DFT results

We ran r2SCAN+U on ZnFeIrO6 in P-31c (remark: without LO-TO splitting) and found that its ω$_{max}$(Γ) is 701 cm⁻¹.

When CsV3[BP2O8(OH)2]2·2H2O in C2/m is calculated with r2SCAN+U (remark: without LO-TO splitting), the ω$_{max}$(Γ) is 3506 cm⁻¹.

We ran r2SCAN+rVV10 on Sc$_{2}$Se$_{3}$ in P2$_{1}$/m (remark: without LO-TO splitting) and found that its ω$_{max}$(Γ) is 314 cm⁻¹.

We ran r²SCAN on gamma TiAl (remark: without LO-TO splitting) and found that its ω$_{max}$(Γ) is 312 cm⁻¹.

We ran r²SCAN on FrSr2Ta3O10 in P4/mmm, No. 123 (remark: has imaginary modes; without LO-TO splitting) and found that its ω$_{max}$(Γ) is 940 cm⁻¹.

We ran r2SCAN+U on Sr$_{3}$NiIrO$_{6}$ in R$\bar{3}$c (remark: without LO-TO splitting) and found that its ω$_{max}$(Γ) is 655 cm⁻¹.

When Tl$_{2}$VF$_{4}$ in I4/mmm is calculated with r2SCAN+U (remark: has imaginary modes; without LO-TO splitting), the ω$_{max}$(Γ) is 470 cm⁻¹.

We ran r²SCAN on KBaPO$_{4}$ in Pnma (remark: without LO-TO splitting) and found that its ω$_{max}$(Γ) is 1078 cm⁻¹.

When AsSe$_{2}$ in C2/m is calculated with r2SCAN+rVV10 (remark: has imaginary modes; without LO-TO splitting), the ω$_{max}$(Γ) is 281 cm⁻¹.

We ran r²SCAN on BiMg$_{2}$GaO$_{6}$ in R3 (remark: without LO-TO splitting) and found that its ω$_{max}$(Γ) is 640 cm⁻¹.

When NaLiCO$_{3}$ in P$\bar{6}$2m is calculated with r²SCAN (remark: has imaginary modes; without LO-TO splitting), the ω$_{max}$(Γ) is 1565 cm⁻¹.

We ran r2SCAN+rVV10 on C8H10Br2MnN4O2 in C2/c (remark: without LO-TO splitting) and found that its ω$_{max}$(Γ) is 3657 cm⁻¹.